First-principles data

isolated Sb atom adsorbed on the clean α-Al2O3(0001) surface | HSE06//r²SCAN+rVV10 (remark: the same calculation in r2SCAN+rVV10 missed its lab check on barriers) | hopping diffusion barrier E_hop along the lowest-barrier direction 0.571 eV
the reaction SiH3CH3* → CH3* + SiH3* on Si-terminated tetragonal MoSi2(112) precovered with 1.8 C6H6 per nm², 1.65 nm² cell | rev-vdW-DF2 (remark: not checked against measurements; an adsorbed state may be short-lived) | reaction energy with each species adsorbed separately -0.54 eV